Task: estimate the r2SCAN+rVV10 result for AgMnP2Se6 in C2.
Answer: mean Bader charge (Ag) 0.39 e, mean Bader charge (Mn) 1.17 e, mean Bader charge (P) 0.41 e and mean Bader charge (Se) -0.40 e

Q: What does r2SCAN+rVV10 give for C$_{9}$H$_{6}$N$_{3}$O$_{7}$Tb in P$\bar{1}$, No. 2?
A: The mean Bader charge (Tb) is 2.29 e, the mean Bader charge (C) is 0.82 e, the mean Bader charge (O) is -1.27 e, the mean Bader charge (N) is -0.99 e and the mean Bader charge (H) is 0.36 e.

Q: What does r2SCAN give for IrRh$_{5}$Zr$_{4}$ in C2/m, No. 12?
A: The mean Bader charge (Zr) is 1.69 e, the mean Bader charge (Rh) is -1.06 e and the mean Bader charge (Ir) is -1.42 e.

Task: estimate the r2SCAN result for CaLa$_{2}$Zn$_{9}$ in R$\bar{3}$m, No. 166.
Answer: mean Bader charge (Ca) 1.37 e, mean Bader charge (La) 1.14 e and mean Bader charge (Zn) -0.41 e

Q: What does r2SCAN give for TlIO3 in R3m?
A: The mean Bader charge (Tl) is 0.82 e, the mean Bader charge (I) is 2.67 e and the mean Bader charge (O) is -1.16 e.

Q: What does r2SCAN+rVV10 give for C$_{9}$H$_{12}$N$_{2}$O$_{3}$ in P$\bar{1}$, No. 2?
A: The mean Bader charge (C) is 0.51 e, the mean Bader charge (H) is 0.15 e, the mean Bader charge (O) is -1.25 e and the mean Bader charge (N) is -1.31 e.

Q: What does r2SCAN+U give for Li$_{4}$O$_{10}$V$_{5}$ in P1, No. 1?
A: The mean Bader charge (Li) is 0.90 e, the mean Bader charge (V) is 1.95 e and the mean Bader charge (O) is -1.34 e.

Task: estimate the r2SCAN result for Al$_{3}$Cu$_{2}$NiYZr$_{2}$ in Amm2, No. 38.
Answer: mean Bader charge (Y) 1.59 e, mean Bader charge (Zr) 1.42 e, mean Bader charge (Ni) -2.78 e, mean Bader charge (Cu) -1.96 e and mean Bader charge (Al) 0.76 e

Task: estimate the r2SCAN+U result for Ba2MoO4 in Immm.
Answer: mean Bader charge (Ba) 1.54 e, mean Bader charge (Mo) 2.27 e and mean Bader charge (O) -1.34 e

Q: What does r2SCAN give for AlIrMnRu in F$\bar{4}$3m, No. 216?
A: The mean Bader charge (Mn) is 0.88 e, the mean Bader charge (Ru) is -1.03 e, the mean Bader charge (Ir) is -1.97 e and the mean Bader charge (Al) is 2.12 e.

Task: estimate the r2SCAN result for CaGe$_{2}$O$_{7}$Zr in C2, No. 5.
Answer: mean Bader charge (Ca) 1.65 e, mean Bader charge (Zr) 2.74 e, mean Bader charge (Ge) 2.51 e and mean Bader charge (O) -1.34 e

Task: estimate the r2SCAN result for Cu$_{5}$Mg$_{2}$Ni in P4/mmm, No. 123.
Answer: mean Bader charge (Mg) 1.59 e, mean Bader charge (Ni) -0.60 e and mean Bader charge (Cu) -0.51 e

Q: What does r2SCAN+rVV10 give for Ba$_{6}$Br$_{2}$ISb$_{3}$ in C2/m, No. 12?
A: The mean Bader charge (Ba) is 1.35 e, the mean Bader charge (Sb) is -1.85 e, the mean Bader charge (I) is -0.84 e and the mean Bader charge (Br) is -0.87 e.

Q: What does r2SCAN give for Ti2MnNiRh2Al2 in P-4m2?
A: The mean Bader charge (Ti) is 1.42 e, the mean Bader charge (Mn) is -0.79 e, the mean Bader charge (Ni) is -0.97 e, the mean Bader charge (Rh) is -2.26 e and the mean Bader charge (Al) is 1.71 e.

Q: What does r2SCAN give for Ca4Pd3Ag in P4/mmm?
A: The mean Bader charge (Ca) is 1.34 e, the mean Bader charge (Pd) is -1.43 e and the mean Bader charge (Ag) is -1.06 e.

Q: What does r2SCAN+rVV10 give for C$_{7}$H$_{2}$Ag$_{2}$O$_{6}$ in C2/c, No. 15?
A: The mean Bader charge (Ag) is 0.72 e, the mean Bader charge (H) is 0.17 e, the mean Bader charge (C) is 0.78 e and the mean Bader charge (O) is -1.21 e.

Task: estimate the r2SCAN result for SrCaAgSn in F-43m.
Answer: mean Bader charge (Sr) 1.31 e, mean Bader charge (Ca) 1.36 e, mean Bader charge (Ag) -0.92 e and mean Bader charge (Sn) -1.75 e

Task: estimate the r2SCAN+rVV10 result for KMoNaS$_{4}$ in P2$_{1}$/m, No. 11.
Answer: mean Bader charge (K) 0.85 e, mean Bader charge (Na) 0.88 e, mean Bader charge (Mo) 1.61 e and mean Bader charge (S) -0.84 e

Q: What does r2SCAN give for SrZrN2 in I-42d?
A: The mean Bader charge (Sr) is 1.48 e, the mean Bader charge (Zr) is 2.22 e and the mean Bader charge (N) is -1.85 e.

Task: estimate the r2SCAN+rVV10 result for SiSeS in Cmmm.
Answer: mean Bader charge (Si) 2.46 e, mean Bader charge (Se) -1.11 e and mean Bader charge (S) -1.35 e

Q: What does r2SCAN give for InSn4Bi in C2/m?
A: The mean Bader charge (In) is 0.15 e, the mean Bader charge (Sn) is -0.02 e and the mean Bader charge (Bi) is -0.09 e.

Task: estimate the r2SCAN result for Sc3OsC4 in C2/m.
Answer: mean Bader charge (Sc) 1.68 e, mean Bader charge (Os) -0.15 e and mean Bader charge (C) -1.22 e

Q: What does r2SCAN give for Al$_{3}$Ga$_{2}$Hf$_{3}$Ni in P$\bar{6}$2m, No. 189?
A: The mean Bader charge (Hf) is 1.39 e, the mean Bader charge (Ni) is -3.08 e, the mean Bader charge (Ga) is -2.28 e and the mean Bader charge (Al) is 1.16 e.

Q: What does r2SCAN give for CuPt$_{3}$Sc$_{4}$ in Pm, No. 6?
A: The mean Bader charge (Sc) is 1.62 e, the mean Bader charge (Pt) is -1.85 e and the mean Bader charge (Cu) is -0.92 e.

Task: estimate the r2SCAN result for CLa$_{2}$MgSb in P4/mmm, No. 123.
Answer: mean Bader charge (La) 1.46 e, mean Bader charge (Mg) 1.45 e, mean Bader charge (C) -2.44 e and mean Bader charge (Sb) -1.92 e

Q: What does r2SCAN give for CaS$_{6}$Ta$_{3}$ in P6$_{3}$/mcm, No. 193?
A: The mean Bader charge (Ca) is 1.54 e, the mean Bader charge (Ta) is 1.71 e and the mean Bader charge (S) is -1.11 e.

Q: What does r2SCAN give for Ga$_{2}$Pd$_{4}$ScY in P$\bar{6}$m2, No. 187?
A: The mean Bader charge (Y) is 1.77 e, the mean Bader charge (Sc) is 1.67 e, the mean Bader charge (Pd) is -0.99 e and the mean Bader charge (Ga) is 0.26 e.

Q: What does r2SCAN give for AsIrOY in P4/nmm, No. 129?
A: The mean Bader charge (Y) is 2.13 e, the mean Bader charge (Ir) is -0.53 e, the mean Bader charge (As) is -0.17 e and the mean Bader charge (O) is -1.43 e.

Q: What does r2SCAN give for Pt$_{2}$Sc$_{3}$Si$_{3}$ in Cmcm, No. 63?
A: The mean Bader charge (Sc) is 1.61 e, the mean Bader charge (Pt) is -2.01 e and the mean Bader charge (Si) is -0.28 e.

Task: estimate the r2SCAN result for AlAsNi$_{6}$ in P4/mmm, No. 123.
Answer: mean Bader charge (Ni) -0.32 e, mean Bader charge (Al) 2.04 e and mean Bader charge (As) -0.14 e

Q: What does r2SCAN give for Ca3Ce2PuN6 in C2/m?
A: The mean Bader charge (Ca) is 1.46 e, the mean Bader charge (Ce) is 1.97 e, the mean Bader charge (Pu) is 2.02 e and the mean Bader charge (N) is -1.72 e.

Q: What does r2SCAN give for NaMg2IO6 in Pnnm?
A: The mean Bader charge (Na) is 0.89 e, the mean Bader charge (Mg) is 1.77 e, the mean Bader charge (I) is 3.69 e and the mean Bader charge (O) is -1.35 e.